DFT results

We ran r2SCAN on the V-Cr-Pt compound VCrPt6 (P4/mmm) and found that its average volume per atom is 15 Å³/atom.